First-principles data

PBE run on aluminum (Al), (111) face, 16.3 Å thick film finished: density of states within about 0.2 eV of the Fermi energy = 0.440 states/eV per atom